First-principles data

crystal & space group & system & method & remark & result \\
\hline
Mg3InGaO6 & R3m & - & MACE-MPA-0 (machine-learned potential) & - & shear modulus (Hill average) 50.47 GPa; Young's modulus (Hill average) 134.0 GPa; elastic constant C11 195.8 GPa; elastic constant C12 105.4 GPa; elastic constant C13 88.12 GPa; elastic constant C33 212.7 GPa \\
Ni$_3$CoGeSi & P3m1 & - & PET-OMat-S (machine-learned potential) & - & shear modulus (Hill average) 55.96 GPa; Young's modulus (Hill average) 153.3 GPa; elastic constant C11 313.5 GPa; elastic constant C12 212.0 GPa; elastic constant C13 104.9 GPa; elastic constant C33 310.4 GPa \\
Cu$_3$Co & Pmmm & - & MEAM (force field) & - & shear modulus (Hill average) 58.50 GPa; Young's modulus (Hill average) 156.2 GPa; Poisson's ratio (Hill average) 0.335; longitudinal speed of sound in a polycrystal 5.179 km/s; transverse speed of sound in a polycrystal 2.578 km/s; elastic Debye temperature 378.6 K \\
AlB2N2P & P3m1 & - & MACE-MPA-0 (machine-learned potential) & - & shear modulus (Hill average) 86.14 GPa; Young's modulus (Hill average) 227.4 GPa; elastic constant C11 307.3 GPa; elastic constant C12 199.1 GPa; elastic constant C13 111.4 GPa; elastic constant C33 438.5 GPa \\
FeSi-type RuSi & - & - & DFT (PBEsol) & - & shear modulus (Hill average) 107.1 GPa; Young's modulus (Hill average) 277.8 GPa; elastic constant C11 321.0 GPa; elastic constant C12 181.6 GPa; elastic constant C44 142.9 GPa \\
Sr$_2$SbF & P4/mmm & - & DFT (PBEsol) & - & shear modulus (Hill average) 28.61 GPa; Young's modulus (Hill average) 69.73 GPa; elastic constant C11 82.34 GPa; elastic constant C12 35.15 GPa; elastic constant C13 14.23 GPa; elastic constant C33 81.85 GPa \\
BiIn$_5$ & R$\bar{3}$m & - & PET-OMat-S (machine-learned potential) & doubtful: it relaxed to a cell whose proportions differ from the given one's by over 8% & shear modulus (Hill average) 2.51 GPa; Young's modulus (Hill average) 7.34 GPa; elastic constant C11 32.80 GPa; elastic constant C12 26.28 GPa; elastic constant C13 32.06 GPa; elastic constant C33 56.87 GPa \\
Hf2Zr3N5 & I4/mmm & - & PET-OMat-S (machine-learned potential) & - & shear modulus (Hill average) 130.9 GPa; Young's modulus (Hill average) 333.0 GPa; elastic constant C11 408.7 GPa; elastic constant C12 204.4 GPa; elastic constant C13 116.0 GPa; elastic constant C33 501.3 GPa \\
ZnHgSeTe & P3m1 & - & SevenNet-0 (machine-learned potential) & - & shear modulus (Hill average) 12.27 GPa; Young's modulus (Hill average) 33.60 GPa; elastic constant C11 57.37 GPa; elastic constant C12 36.02 GPa; elastic constant C13 31.59 GPa; elastic constant C33 72.05 GPa \\
In$_3$Sc$_2$YN$_6$ & P3m1 & - & PET-MAD-S 1.6 (machine-learned potential) & - & shear modulus (Hill average) 110.0 GPa; Young's modulus (Hill average) 274.4 GPa; elastic constant C11 353.8 GPa; elastic constant C12 104.6 GPa; elastic constant C13 88.26 GPa; elastic constant C33 358.1 GPa \\
Al$_3$PAsSb & Cm & - & MACE-MPA-0 (machine-learned potential) & - & shear modulus (Hill average) 34.42 GPa; Young's modulus (Hill average) 89.42 GPa \\
ZnCdTe$_2$ & R3m & - & DFT (PBE) & - & shear modulus (Hill average) 16.64 GPa; Young's modulus (Hill average) 43.56 GPa; energy relative to the P3m1 structure -5.14 meV/atom; Poisson's ratio (Hill average) 0.309; longitudinal speed of sound in a polycrystal 3.337 km/s \\
L12 Au$_3$Ni & - & - & PET-OMat-S (machine-learned potential) & - & shear modulus (Hill average) 25.10 GPa; Young's modulus (Hill average) 71.24 GPa; elastic constant C11 165.5 GPa; elastic constant C12 138.0 GPa; elastic constant C44 37.51 GPa; Poisson's ratio (Hill average) 0.419 \\
CrMo$_3$S$_4$Se$_4$ & P3m1 & - & rVV10 & doubtful & shear modulus (Hill average) 32.18 GPa; Young's modulus (Hill average) 80.30 GPa; elastic constant C11 179.4 GPa; elastic constant C12 46.72 GPa; elastic constant C13 14.66 GPa; elastic constant C33 55.02 GPa \\
IrZrSi$_2$ & Pmn2$_1$ & - & PET-OMat-S (machine-learned potential) & - & shear modulus (Hill average) 55.23 GPa; Young's modulus (Hill average) 149.6 GPa; Poisson's ratio (Hill average) 0.355; longitudinal speed of sound in a polycrystal 5.195 km/s; transverse speed of sound in a polycrystal 2.466 km/s; elastic Debye temperature 331.1 K \\
ordered InGa0.5Al0.5O3 & R3, no. 146 & - & SevenNet-0 (machine-learned potential) & - & shear modulus (Hill average) 67.86 GPa; Young's modulus (Hill average) 177.8 GPa; elastic constant C11 296.8 GPa; elastic constant C12 140.1 GPa; elastic constant C13 89.24 GPa; elastic constant C33 211.4 GPa \\
Co$_2$PCl & P3m1 & - & PET-OMat-S (machine-learned potential) & - & shear modulus (Hill average) 16.03 GPa; Young's modulus (Hill average) 45.09 GPa; elastic constant C11 92.54 GPa; elastic constant C12 49.34 GPa; elastic constant C13 72.73 GPa; elastic constant C33 237.8 GPa \\
Ta$_3$ZrSi$_2$ & Pmc2$_1$ & - & PET-MAD-S 1.6 (machine-learned potential) & - & shear modulus (Hill average) 105.4 GPa; Young's modulus (Hill average) 259.9 GPa \\
TaLi$_2$PO$_6$ & P4/m & - & SevenNet-l3i5 (machine-learned potential) & - & shear modulus (Hill average) 122.1 GPa; Young's modulus (Hill average) 295.1 GPa; elastic constant C11 308.3 GPa; elastic constant C12 124.3 GPa; elastic constant C13 55.11 GPa; elastic constant C33 436.0 GPa \\
Hg$_3$S$_2$Se & P3m1 & - & SevenNet-l3i5 (machine-learned potential) & - & shear modulus (Hill average) 12.96 GPa; Young's modulus (Hill average) 35.58 GPa; elastic constant C11 64.92 GPa; elastic constant C12 40.24 GPa; elastic constant C13 34.16 GPa; elastic constant C33 71.85 GPa \\
Ni$_6$FePt & Cmmm & - & SevenNet-0 (machine-learned potential) & - & shear modulus (Hill average) 55.67 GPa; Young's modulus (Hill average) 153.6 GPa \\
NiPd3 & Pm-3m & on the lattice of Al3Ni & EAM (force field) & - & shear modulus (Hill average) 23.31 GPa; Young's modulus (Hill average) 65.43 GPa; elastic constant C11 130.9 GPa; elastic constant C12 104.1 GPa; elastic constant C44 33.80 GPa; Poisson's ratio (Hill average) 0.404 \\
RuNi3Ge4 & Pm & - & SevenNet-0 (machine-learned potential) & doubtful: it relaxed to a cell whose proportions differ from the given one's by over 8% & shear modulus (Hill average) 24.76 GPa; Young's modulus (Hill average) 69.97 GPa; Poisson's ratio (Hill average) 0.413; longitudinal speed of sound in a polycrystal 4.464 km/s; transverse speed of sound in a polycrystal 1.719 km/s; elastic Debye temperature 240.5 K \\
Ga$_6$P$_5$As & Cm & - & GFN1-xTB (tight binding) & - & shear modulus (Hill average) 37.79 GPa; Young's modulus (Hill average) 95.41 GPa; Poisson's ratio (Hill average) 0.262; Vickers hardness (empirical estimate) 5.706 GPa; longitudinal speed of sound in a polycrystal 5.451 km/s; transverse speed of sound in a polycrystal 3.094 km/s \\